| formula | space group | system | functional | remark | result |
|---|---|---|---|---|---|
| VSe2 | P-3m1 | - | DFT-PBE | not the ground state | density of states within about 0.2 eV of the Fermi level 0.518 states/eV per atom; mean Fermi velocity 3.556 10⁵ m/s; spin polarisation near the Fermi level -2.95 %; largest spin moment on one atom 0.825 μB |
| alpha-quartz SiO2 | P3121 | neutral O interstitial, 27-atom cell, O-rich | MACE-MPA-0 (machine-learned potential) | - | formation energy 2.02 eV |
| CaCl2-type GeO₂ | - | point defect F(O), 1-in-16 doping, with -1% equibiaxial strain parallel to (100) | DFT-PBEsol | - | lattice constant a 4.386 Å; lattice constant b 4.612 Å; lattice constant c 2.857 Å; mean distance from the doped site to its 3 nearest neighbours 2.059 Å; change in volume per atom 2.466 % |
| rhombohedral yttrium aluminum gallium oxide (Y₂AlGaO₆) | R3 | - | DFT (LDA) | doubtful | hole mass (harmonic mean over directions) 1.095 m_e |
| tetragonal Pb₃Se₂Te(1 1 0) surface | I4/mmm | film thickness 6.2 Å | GLLB-SC | - | computed smallest direct gap 1.814 eV |
| monoclinic In₆Se₅S | Cm | 2D sheet, 1-layer | PBE0@PBE | doubtful | ionization energy 6.91 eV |
| orthorhombic intermetallic BaSrCa₂Sn₂ | Pmn2₁ | point defect Y(Ca) (site 2 of 2), 1 of 8 replaced | MACE-MPA-0 (machine-learned potential) | - | substitution energy 0.21 eV |
| orthorhombic Ti₃Sn | - | - | DFT-PBEsol | - | formation energy -0.36 eV per atom |
| trigonal C₂Si(112̄0) surface | P3m1 | film thickness 7.4 Å | DFT-PBE | - | mean distance to the nearest neighbour 1.671 Å; distance between the film's outermost nuclei 6.275 Å; shortest distance between two atoms 1.418 Å |
| monoclinic gallium aluminum oxide (Ga₃AlO₆) | Cm | - | DFT-PBEsol | - | electron effective mass 0.27 electron masses |
| monoclinic SnSiO₄ | Pc | point defect V(Sn)⁰, 24 atoms per supercell | DFT-r2SCAN | - | net spin moment of the cell 2 μB; largest spin moment on one atom 0.499 μB |
| triclinic Ga₃Al₉O₁₇N | P1 | - | r2SCANh+D4 | - | computed gap between filled and empty levels 3.091 eV; largest spin moment on one atom 0.621 μB |
| orthorhombic tin zinc oxide (Sn₃ZnO₄) | Cmmm | - | SevenNet-l3i5 (machine-learned potential) | doubtful: it relaxed to a cell whose proportions differ from the given one's by over 8% | formation energy -0.88 eV per atom |
| trigonal Nb₆CN₂ | P312 | - | DFT (LDA) | - | density of states within about 0.4 eV of the Fermi level 0.363 states/eV per atom |
| tetragonal NaScN₂I₂ | P4/mbm | point defect S(I), 25% S doping | DFT-PBEsol | - | density of states within about 0.4 eV of the Fermi level 0.389 states/eV per atom |
| InGaAlP3 | Imm2 | (010) surface, 5.9 Å film | HSE06@PBE | - | electron affinity 4.73 eV |
| cubic BP(1 1 0) surface | - | film thickness 19.2 Å | DFT-r2SCAN | - | electron affinity 5.05 eV |
| tetragonal Al₄P₂AsSb | P4̄2m | point defect V(As)⁰, 32 atoms per supercell | PBE+D3(BJ) | - | computed widest gap near the Fermi level 0.459 eV; computed gap between filled and empty levels 0.000 eV |
| Heusler Co2MnGa | Fm-3m | (110) surface, 6.0 Å film | MACE-MPA-0 (machine-learned potential) | - | surface energy 1.97 J/m² |
| hexagonal intermetallic CoNi | P6̄m2 | point defect Ir(Co), 1 of 18 replaced | DFT-PBEsol | - | density of states within about 0.4 eV of the Fermi level 1.153 states/eV per atom; spin polarisation near the Fermi level -65.02 %; net spin moment of the cell 41.06 μB; largest spin moment on one atom 1.695 μB |
| cubic cesium silver yttrium fluoride (Cs₂AgYF₆) | Fm3̄m | point defect V(Y)⁰, 40 atoms per supercell | PW91 | doubtful: the moment doesn't fit the electron count, so bands are partly filled on this k-mesh | net spin moment of the cell 2.734 μB; largest spin moment on one atom 0.520 μB |
| monoclinic cadmium magnesium chloride (CdMgCl₄) | C2/m | 2D sheet, number of layers: 2 | PBE+D3(BJ) | doubtful | hole mass (harmonic mean over directions) 1.721 m_e |
| tetragonal cesium mercury fluoride (CsHgF₃) | P4/mmm | point defect Hᵢ⁰, in-plane strain: +2% biaxial, plane: (001), cell size: 30 atoms, μ_i = μ_i(pure element) | DFT-PBEsol | doubtful: it includes the strain energy of another functional's geometry | formation energy 2.41 eV |
| tetragonal cesium rubidium oxide (CsRbO) | I4̄m2 | point defect V(Cs)⁰, biaxially strained by -0.5% in the (001) plane, cell of 24 atoms | DFT-PBEsol | - | net spin moment of the cell 1 μB; largest spin moment on one atom 0.157 μB |